crystal  space group  case  functional  remark  highest-frequency Γ mode without LO–TO splitting [1/cm]
tetragonal AlCoSc2  P4/mmm  -  MACE-MPA-0 (machine-learned potential)  without LO-TO splitting  259
trigonal IrSF  P3m1  -  LDA  doubtful: it relaxed to a cell whose proportions differ from the given one's by over 8%; without LO-TO splitting  479
trigonal NbTaZnCa3O9  P3m1  -  MACE-MPA-0 (machine-learned potential)  without LO-TO splitting  827
C2H8CdI2N4Te2  P21/c  -  SevenNet-l3i5+D3(BJ) (machine-learned potential)  without LO-TO splitting  3487
tetragonal ZrYN2  P4/mmm  -  PET-OMat-S (machine-learned potential)  without LO-TO splitting  508
hexagonal Zr3W2N5  P-6m2  -  PET-OMat-S (machine-learned potential)  without LO-TO splitting  583
Sr2GaP2O8F2  P21/c  +1.5% biaxial strain in the (001) plane  PBEsol  without LO-TO splitting  1038
HgZn3S2Se2  Pmm2  -  PET-MAD-S 1.6 (machine-learned potential)  without LO-TO splitting  297
orthorhombic CI2Se4  Pna21  -  PET-OMat-S+D3(BJ) (machine-learned potential)  doubtful: it relaxed to a cell whose proportions differ from the given one's by over 8%; without LO-TO splitting  860
tetragonal Bi3Ba6O2  I4/mmm  -  MACE-MPA-0 (machine-learned potential)  without LO-TO splitting  277
Pt6Mn5Cu  C2/m  -  PBEsol  not the ground state; without LO-TO splitting  271
rhombohedral Pd3Ca2As  R-3m  -  PET-OMat-S (machine-learned potential)  without LO-TO splitting  220